Simulation summary

According to r2SCAN+rVV10, the reaction Ru(EtCp)* + H2 → RuH(EtCp)* + H* (with that H on an atom that held the fragment) on TiN(111), with a full layer of O in the places of the next N, and H on one O in three, carrying the product of O-H* + Ru(EtCp)2 → O-Ru(EtCp)* + EtCpH (0.93 nm² of surface per supercell) (remark: not checked against measurements; the precursor's own reaction is doubtful; the reference surface relaxed to a lower form) has an activation barrier relative to the adsorbed state of 0.56 eV, an energy of the transition state with respect to the separated reactants of 0.46 eV and a reaction energy from the separated reactants to the adsorbed products of 0.32 eV.
According to ωB97M-V//r2SCAN+rVV10, the reaction CoCp(CO)2 → Co(C5H5)(CO)* + CO (CoCp(CO)2 = dicarbonyl(cyclopentadienyl)cobalt) on a-HfO2 with an OH site density of 6.7 sites/nm² (1.19 nm² of surface per supercell) (remark: r2SCAN+rVV10 missed its lab check on barriers; a higher saddle may lie on the way; one patch of a glass that a learned potential made; other bonds change too; the saddle may be that of another motion) has an activation barrier relative to the adsorbed state of 1.19 eV and an energy of the transition state with respect to the separated reactants of 0.19 eV.
At the r2SCAN+rVV10 level, the reaction MoCl5 → MoCl4* + Cl* at a full inhibitor layer of butanethiol (bound by BuSH → C4H9S* + ½ H2; 5.3 per nm²), less one molecule per cell, on tungsten (110) surface with an ordered (2×1) oxygen adlayer in three-fold hollows at half-monolayer coverage (1.70 nm² of surface per supercell) (remark: an unconfirmed saddle; the reference layer relaxed to a lower form) shows a Bader net atomic charge of the reacting W at the saddle point of 0.52 e, a Bader net atomic charge of the reacting Mo at the saddle point of 1.85 e and a Bader net atomic charge of the reacting Cl at the saddle point of -0.61 e.
At the transition-state theory on optB88-vdW//r2SCAN+rVV10 level, the reaction O-H* + SiH2I2 → O-SiHI2* + H2 at a full inhibitor layer of (dimethylamino)trimethylsilane (bound by SiMe3(NMe2) + H* → SiC3H9* + C2H7N; 2.8 per nm²), less one molecule per cell, on amorphous SiO2 with 4.1 OH per nm² (1.45 nm² cell, gas at 10 Pa) (remark: not checked against measurements; a higher saddle may lie on the way; an unconfirmed saddle; one patch of a glass that a learned potential made; the slab has a lower form; with estimated vibrations) shows a log10 of the site-normalized net reaction rate in s⁻¹ at 250 °C, with competing channels neglected of -13.0, a log10 of the site-normalized net reaction rate in s⁻¹ at 400 °C, with competing channels neglected of -10.3 and a log10 of the site-normalized net reaction rate in s⁻¹ at 550 °C, with competing channels neglected of -8.6.
At the rev-vdW-DF2//r2SCAN+rVV10 level, the reaction [C5H14NSi]* + HfCl4 → Cl* + [C5H14NSi]HfCl3* at a full inhibitor layer of (dimethylamino)trimethylsilane (bound by SiMe3(NMe2) → SiC5H14N* + ½ H2; 2.2 per nm²) on clean (10-10) facet of Ru (0.92 nm² of surface per supercell) (remark: not checked against measurements; from a constrained structure, not a true saddle; its electronic state is in doubt; r2SCAN+rVV10's magnetism here may be an artefact) shows an energy of the transition state with respect to the separated reactants of -0.30 eV and an activation barrier relative to the adsorbed state of 0.41 eV.
At the transition-state theory on ωB97M-V//r2SCAN+rVV10 level, the reaction N-H* + Ru(tmm)(CO)3 → N-Ru(CO)3(tmm·H)* (Ru(tmm)(CO)3 = tricarbonyl(trimethylenemethane)ruthenium) at a full inhibitor layer of pinacolborane (bound by HBpin + H* → BC6H12O2* + H2; 1.7 per nm²) on a-Si3N4 with 4.3 NH2/nm² and 4.3 NH/nm² (supercell area 1.16 nm², p_gas = 10 Pa) (remark: not checked against measurements; its edge-sharing tetrahedra may be unusually reactive; one patch of a glass that a learned potential made; the slab has a lower form; with estimated vibrations) shows an activation energy for reaction out of the adsorbed state from the Arrhenius equation at 250 °C of 1.45 eV, a log10[k(250 °C)/s⁻¹] for the adsorbed precursor state reacting of -0.8, a log10(k_rev/s⁻¹) at 250 °C of 5.9 and a log10 of the gross forward rate per site in s⁻¹ at 250 °C, not corrected for the reverse reaction of -9.0.
According to transition-state theory on rev-vdW-DF2//r2SCAN+rVV10, the reaction SiH3(NSi2H6) → SiH3* + NSi2H6* at a full inhibitor layer of aniline (bound by aniline → C6H6N* + ½ H2; 5.4 per nm²), less one molecule per cell, on bare Cu(111) (1.48 nm² cell, gas at 10 Pa) (remark: not checked against measurements; includes a rearrangement of the surface; other bonds change too; the inhibitors move aside, over an unknown barrier; the product can fall back, so it assumes a further step that takes 1 s; with estimated vibrations) has a log10 of the site-normalized net reaction rate in s⁻¹ at 150 °C, with competing channels neglected of -19.7, a log10 of the site-normalized net reaction rate in s⁻¹ at 250 °C, with competing channels neglected of -18.8 and a log10 of the site-normalized net reaction rate in s⁻¹ at 350 °C, with competing channels neglected of -18.2.
According to optB88-vdW//r2SCAN+rVV10, MoOCl4 adsorbed on Si(100)-2×1 fully covered by H–Si–Si–NH2 dimers with the same orientation along the row (1.18 nm² of surface per supercell) (remark: not checked against measurements; an electron probably moves on adsorption) has a molecular adsorption energy (negative if bound) of -1.51 eV.